Compound & Symmetry & Case & Method & Remark & Result \\
\hline
clean amorphous HfO$_{2}$ surface & - & Cl atom (in Cl3Hf; bonded to Hf, and to Hf of the surface) of reacted HfCl4 (split into Cl3Hf (on Hf and O) and Cl (on Hf)), coverage 0.84 per nm² & HSE06 ΔSCF on r²SCAN+rVV10 geometries & its lab check passed, but had no case like this; one small patch, and a learned potential made the glass; other products may be lower & binding energy E$_{b}$ of the chlorine 2p3/2 level with respect to the vacuum level of the surface without adsorbates (calibrated to one measured line) 205.07 eV \\
GaAlSb2 & P-4m2 & In on Al's site, an ordered alloy, in the growth that favours it most, with chemical potentials relative to the elements of 0 eV for In and -0.07 eV for Al & r²SCAN+rVV10 with HSE06 band edges & not checked against measurements & defect formation energy ΔH$_{D}$,q (q = 0, E$_{F}$ = E$_{V}$) 0.09 eV; E$_{form}$ (E$_{F}$ at midgap) 0.09 eV \\
elementary step CH$_{3}$OH* + O* ⟶ CH$_{3}$O* + OH* on O-precovered Ru(10$\bar{1}$5) at 8.9 O per nm² & - & 1.35 nm² cell & rev-vdW-DF2 & not checked against measurements; the layer rearranges into a higher form than its reference, and a lower one may exist; the search may have missed a lower arrangement of the layer & energy of reaction with all species adsorbed separately -0.32 eV \\
theta-Al$_{2}$O$_{3}$ & - & pair made of a magnesium-on-aluminum substitution and a silicon-on-aluminum substitution, in its lowest form at each charge & DFT-HSE06 & the pair may not be bound; not checked against measurements & (0/-2) charge transition level above the VBM at -1.5% hydrostatic volume change 6.589 eV; (0/-2) charge transition level above the VBM at +1.5% hydrostatic volume change 6.459 eV; Fermi level above E$_{V}$ at which the stable charge state changes between 0 and -2, with -2% biaxial strain in the (001) plane 6.524 eV; ε(0/-2) − E$_{VBM}$ under [100] uniaxial stress at -1% strain 6.547 eV; ε(0/-2) − E$_{VBM}$ under [100] uniaxial stress at +1% strain 6.501 eV \\
SiMe3Cl adsorbed on fluorinated bixbyite In2O3(111), with 10.1 F per nm² & - & coverage 0.56 per nm², reacted: split into SiC3H9 (on F) and Cl (on In), 1 Si-Cl bond opened & ωB97M-V//r²SCAN+rVV10 & not checked against measurements; one of several forms of this termination; other products may be lower & reactive adsorption energy relative to the gas-phase molecule (negative = exothermic) -1.93 eV \\
amorphous phase of InGaZnO$_{4}$ (270 K/ps quench) & - & Ga atom (neighbours O at 1.83, 1.84, 1.84 and 1.88 Å; nearest metal Ga at 2.77 Å; 2.72 Å from the defect) at an O vacancy holding one H (charge 0; as H on metal; the missing O was bonded to 2 In and 2 Zn; nearest metals Zn at 1.7 Å, Zn at 1.8 Å, Ga at 2.7 Å, In at 2.7 Å and Ga at 3.3 Å) & LAK on r²SCAN geometries & not checked against measurements; a learned potential made the glass; it may ionize in a larger cell; the isotropic part lacks core polarization; this form is never the stable one in HSE06 & isotropic hyperfine coupling a$_{iso}$ of gallium-69 98.0 MHz; principal value of A(⁶⁹Ga) with the smallest magnitude 94.0 MHz; intermediate-magnitude principal component of the gallium-69 hyperfine interaction 94.0 MHz; ⁶⁹Ga HFC tensor principal value of greatest magnitude 107 MHz \\
aqueous cleavage of the Si-O bond of Si(OH)3-OB(OH)3⁻ (a cluster model of borosilicate glass) by HO2⁻ (keeping its O-O bond) & - & 3 further explicit waters, etchant at 1 mol/L, an alternative to the lowest path found, associative path & PBE0-D3(BJ)/SMD//B3LYP-D4 & this method missed its lab check; continuum solvation is poor at so high a charge & Δ‡G at 25 °C (greatest increase from the reactants or any preceding local minimum) 72.4 kJ mol⁻¹ \\
bare wurtzite ZnO(10$\bar{1}$0) & - & ordered monolayer of the phosphonic acid C11H26NO3P (R-PO(OH)2 → RPO3H* + H*, R = 11-aminoundecyl, H* on a surface anion), 3.98 molecules per nm², 2 per cell & r²SCAN+rVV10 on rev-vdW-DF2 geometries & not checked against measurements; a proton has passed between the heads, so the equation gives their average form & average reaction energy per adsorbate (uncoated surface and gas as reference, negative = favourable) -4.06 eV \\
atomic P on the Si/Ti-terminated C54-TiSi2(131) surface & - & axes a < b < c, 1.4 P atoms/nm², most stable site & rev-vdW-DF2 & - & maximum host-atom displacement 0.15 Å; energy penalty for host lattice deformation 0.17 eV \\
an S vacancy with added H near the interface of amorphous Al2O3 on monolayer MoS2 & - & 1.5 Å into the monolayer MoS2 from interface 1 & HSE06+D3(BJ) & one site in one model; this method missed its lab check & isotropic hyperfine coupling constant A$_{iso}$ of the 95Mo nucleus with the most spin density, charge state -2 58.8 MHz \\
adsorbate-free AlN(10$\bar{1}$0) & - & ordered monolayer of the thiol C2H6S (R-SH → RS* + H*, R = ethyl, H* on a surface anion), 2.59 molecules per nm², 2 per cell & rev-vdW-DF2 & - & mean number of adsorbate–substrate bonds 2 per molecule; mean d(S_mol–Al_surf) 2.47 Å \\
Al vacancy near the interface of pseudomorphic Al$_{0.5}$Ga$_{0.5}$N on GaN(0001) & - & 1.0 Å into the Al0.5Ga0.5N from interface 2, the N face, (000-1), of GaN against Al0.5Ga0.5N, at a site bonded to 4 N & DFT-r2SCAN & one site in one model; the defect moves or rebonds away from this site; a broken-symmetry spin state; the same calculation in HSE06 missed its lab check & effective electron correlation energy, U_eff, of the defect in charge state +1 0.25 eV \\
h-BN & P63/mmc & Al on B's site next to O on N's site, at the measured lattice, charge 0, spin 1/2, about Cs symmetry, nucleus: N with 2 B at 1.40 to 1.42 Å and 1 Al at 1.78 Å, 3.66 Å from the atom with the most spin, mean of 2 alike & DD-PBE0 on HSE06 geometries & - & isotropic part of the nitrogen-14 hyperfine tensor 2.68 MHz; dipolar hyperfine coupling T of ¹⁴N (A∥ = A$_{iso}$ + 2T) 0.46 MHz; ¹⁴N nuclear quadrupole coupling constant -1.83 MHz; spin density integrated over the atom's Voronoi cell 0.007 electrons \\
fcc Ag & - & substitutional beryllium & RPBE & the same calculation in PBEsol missed its lab check & principal value of the isotropic elastic dipole tensor, P (positive = expansive) -4.1 eV \\
the reaction Hf(CH3O)(MeCp)2(CH3)(NH)* + H* → Hf(CH3O)(MeCp)2(NH)* + CH4* on Hf/N-terminated HfN(100) & - & - & harmonic transition-state theory on rev-vdW-DF2 & this method missed its lab check on barriers; a much lower path may exist & log10 k$_{fwd}$ (s⁻¹ per site, unit coverages) at 200 °C -9.5; log10 k$_{fwd}$ (s⁻¹ per site, unit coverages) at 300 °C -5.4; log10 k$_{fwd}$ (s⁻¹ per site, unit coverages) at 400 °C -2.6; log10 k$_{b}$ (s⁻¹ per site, unit coverages) at 300 °C -13.3 \\
OC(O)CFO* fragmentation step giving CFO* + CO$_{2}$* on an Ir(100) slab & - & - & RPBE//rev-vdW-DF2 & not checked against measurements & energy of reaction with all species adsorbed separately -0.30 eV \\
amorphous indium-gallium oxide (3:1 In:Ga) & - & O atom (bonded to 4 In at 2.03 to 2.28 Å), defect-free, quenched sample 7 & DFT-r2SCAN & such values missed their lab check; a learned potential made the glass; the sign means little, as η is near 1 & ¹⁷O quadrupole coupling constant (C_Q) -1.45 MHz; asymmetry η$_{Q}$ of the quadrupole coupling tensor 0.96 \\
silicon vacancy close to the Si(001)/Al$_{2}$O$_{3}$ interface & - & 4.6 Å into the Si from interface 1, the upper (001) face of Si against Al2O3, at a site bonded to 4 Si & HISS & one site in one model; a metastable level in HSE06; the defect moves or rebonds away from this site; a nearby site is lower; a lower state of another sort isn't counted; includes a wider rearrangement of the stack; not converged with the cell's size; the same calculation in HSE06 missed its lab check & E$_{t}$ − E$_{v}$ (-1/-2), Si 0.67 eV \\
wurtzite GaN & P63mc & As on N's site next to B on Ga's site, net spin 1 μB at charge +1 and 0 μB at charge 0 & HISS & such values missed their lab check & vertical emission energy for radiative capture of an electron by the defect in charge state +1 2.26 eV; vertical optical transition energy for electron ionization at q = 0 3.85 eV; photon energy of vertical emission on hole capture at charge 0, if radiative 0.20 eV; vertical photoionization energy for hole emission from charge state +1 1.80 eV \\
single chlorine atom adsorbed on a suspended BiOCl monolayer & - & - & DFT-HSE06 & not checked against measurements & formation energy of the neutral defect relative to gas-phase Cl$_{2}$ 1.09 eV \\
clean Pt(111) & - & C atom (bonded to 3 H and C; one of 2 alike) of intact adsorbed iPrOH, coverage 0.94 per nm² & r²SCAN ΔSCF on r²SCAN+rVV10 geometries & not checked against measurements & core-level C 1s binding-energy shift (relative to C bonded to 3 H and C in gaseous iPrOH, a mean over 2 such atoms, after adding the adsorbate-free surface's work function) -0.79 eV; initial-state part of the C 1s shift (relative to C bonded to 3 H and C in gaseous iPrOH, a mean over 2 such atoms, after adding the adsorbate-free surface's work function) 1.23 eV; final-state (screening) part of the C 1s shift (relative to C bonded to 3 H and C in gaseous iPrOH, a mean over 2 such atoms, after adding the adsorbate-free surface's work function) -2.02 eV \\
hexagonal La$_{2}$O$_{3}$ & - & pair made of a silicon-on-lanthanum substitution and the oxygen self-interstitial, charge +2, spin 1/2, about Cs symmetry, nucleus: O with 1 O at 1.32 Å and 2 La at 2.59 Å, part of the defect and with the most spin & r²SCAN on HSE06 geometries & - & ¹⁷O quadrupolar coupling constant C$_{Q}$ 15.9 MHz; spin density integrated over the atom's Voronoi cell 0.519 electrons \\
As$_{2}$Se$_{3}$ in non-crystalline form & - & one CH4 molecule, at one cell's bottleneck, in a ring of 6 As and 5 Se atoms, centred 2.08 Å from the nearest atom of the undisturbed glass, closest contact H to As 2.60 Å & PBE0-D3(BJ) on r²SCAN+rVV10 geometries & not checked against measurements; a learned potential made the glass; one of the path's saddles is unconfirmed, so the barrier may be too low; a lower path may be missing & activation energy for permeation, from the gas phase to the top of the easiest path through the glass 1.11 eV; overall diffusion barrier along the optimal minimum-energy path (MEP) through the glass, referenced to the lowest-energy site 1.24 eV \\
O vacancy decorated with 2 H atoms in the interfacial region of orthorhombic Hf$_{0.5}$Zr$_{0.5}$O$_{2}$(100) on amorphous SiO$_{2}$ & - & 0.3 Å into the orthorhombic Hf0.5Zr0.5O2 from interface 1 & HISS & one site in one model; a metastable level in HSE06; the passivant doesn't stay bonded at the defect; its depth differs with its charge; the same calculation in HSE06 missed its lab check & CTL (+3/+2) relative to the o-Hf$_{0.5}$Zr$_{0.5}$O$_{2}$ VBM 2.17 eV \\
monoclinic (P21/c) HfO2 with Si on 6.25% of the cation sites and Sn on 6.25% of the cation sites & - & stress-free, one quasi-random Hf28Si2Sn2O64 cell & r²SCAN+rVV10 & - & average Bader charge of Si 3.29 e; average Bader charge of Hf 2.72 e; average Bader charge of Sn 2.62 e; average Bader charge of O -1.38 e \\
intermediate in the aqueous cleavage of the Ge-Ge bond of GeH2(GeH3)-GeH3 (a cluster model of germanium) by OH⁻ & - & 2 further explicit waters, etchant at 1 mol/L, direct path with no adduct; at this point: with the bond broken and a new group on the center & B3LYP-D4/C-PCM & - & interatomic distance r(Ge-Ge) for the bond to the departing group 4.123 Å; Ge–O distance to the incoming group 1.839 Å; ∠(new ligand–central atom–leaving group) 55 deg \\
pseudomorphic Si0.5Ge0.5 on Si(001) & - & Ge atom (bonded to 2 Si at 2.40 Å and 1 Ge at 2.58 Å; 2.1 Å from the defect's centre; 2.1 Å into the Si0.5Ge0.5 from the interface) at a Ge vacancy (charge 0; 0.7 Å into the Si0.5Ge0.5 from the interface) in a stack & r²SCAN ΔSCF on HSE06 geometries & atoms' shifts narrowly missed their lab check; one small model of the interface; includes a wider rearrangement of the stack; atoms move off their sites & Ge 2p BE shift (reference: mean line position inside defect-free Si$_{0.5}$Ge$_{0.5}$) -0.17 eV \\
Ti & P6$_{3}$/mmc & substitutional scandium & optB86b-vdW on r²SCAN geometries & not checked against measurements & solution energy of Sc relative to bulk Sc 0.23 eV \\
amorphous In-Zn oxide (In:Zn = 1:3) & - & In atom (bonded to 5 O; to 6 O without the defect; 2.36 Å from the defect) at an O vacancy (charge +2; the missing O was bonded to 2 In and 2 Zn; nearest metals In at 2.4 Å, In at 2.5 Å, Zn at 2.5 Å, Zn at 2.9 Å and Zn at 2.9 Å) & HSE06 on r²SCAN geometries & such values missed their lab check, which had only other elements; a learned potential made the glass & ¹¹⁵In NQCC (C_Q) 158 MHz \\
Mo & Im-3m & randomly placed Cl atoms on Mo sites, 6.0 per 100 lattice sites & DFT-PBEsol & - & g(E$_{F}$), electronic density of states per atom at the Fermi level 0.62 states/(eV atom) \\
layered hexagonal Zn$_{0.67}$Mg$_{0.33}$O with Sc donors on 8.33% of the cation sublattice and compensating metal-site vacancies on 4.17% of it, flat layers imposed & - & stress-free, one quasi-random Zn26Mg16Sc4O48 cell & DFT (LDA) & not checked against measurements & ΔE vs. wurtzite (B4) -5.4 meV per formula unit \\
amorphous Ga-Zn oxide (Ga:Zn = 1:1) & - & hydroxyl's O at interstitial H (charge -1; with two electrons trapped on metals) & LAK on r²SCAN geometries & such values missed their lab check; a learned potential made the glass; some sites may ionize in a larger cell; most sites include a lasting rearrangement of the glass & ¹⁷O NMR quadrupolar coupling magnitude abs(C_Q), averaged over 33 sites 5.67 MHz; minimum magnitude of the ¹⁷O quadrupolar coupling constant C_Q over 33 sites 3.08 MHz; 33-site maximum of the magnitude of C_Q = eQV_zz/h for O-17 7.40 MHz; standard deviation (1σ) of the magnitude of the ¹⁷O quadrupolar coupling constant C_Q over 33 sites 1.21 MHz; unsigned ¹⁷O QCC (C_Q), avg. of the 12 O(1 Ga, 1 Zn) sites 6.13 MHz; unsigned ¹⁷O QCC (C_Q), avg. of the 8 O(1 Ga, 2 Zn) sites 5.36 MHz \\